crystal	space group	theory	remark	E_form [eV/atom]	experiment
CsCaBr2I	Pmma	MACE-MPA-0 (machine-learned potential)	-	-2.02	-
tetragonal Fe-Co-Ni compound FeCo2Ni	#123	PET-OMat-S (machine-learned potential)	-	-0.03	-
trigonal CuReS2Se2	#156	PET-OMat-S (machine-learned potential)	doubtful: it includes the strain energy of another functional's geometry	0.06	-
B1 tin carbide	-	rev-vdW-DF2	-	1.20	-
CuAu-type In0.5Ga0.5As	-	DFT (PBEsol)	-	-0.25	-
monoclinic zirconium niobium carbide (ZrNbC)	#10	SCAN	doubtful: it includes the strain energy of another functional's geometry	-0.63	-
tetragonal strontium lead zirconium oxide (SrPbZr2O6)	#123	DFT (PBEsol)	-	-2.90	-
trigonal magnesium mercury zinc selenide (MgHg2Zn3Se6)	#157	PET-OMat-S+D3(BJ) (machine-learned potential)	-	-0.56	-
cubic BaSrZrNbO6	#216	r2SCAN meta-GGA	-	-3.37	-
orthorhombic germanium monosulfide	#63	r2SCAN meta-GGA	doubtful: it includes the strain energy of another functional's geometry	-0.20	GeS (Pnma): formation enthalpy -69 kJ/mol (298 K)
TiSnO4	P-4m2	DFT (PBE)	-	-2.20	-
monoclinic potassium sodium manganese oxide (KNa7Mn2O6)	#12	PBE+U	-	-1.58	-